According to r2SCAN meta-GGA, Th3Ni3Sb4 [I-43d] has a calculated density of 10.13 g/cc, an E_hull (compound itself excluded from the hull) of -182 meV per atom and a cohesive energy of 5.17 eV per atom.

According to r2SCAN meta-GGA, CaAl₂SiO₆ [P2₁/c] has a calculated density of 3.43 g/cc, an E_hull (compound itself excluded from the hull) of 24 meV per atom and a cohesive energy of 6.38 eV per atom. In experiments on CaAl2SiO6 (diopside type, C2/c), the density is 3.435 g/cm³ (298 K, X-ray).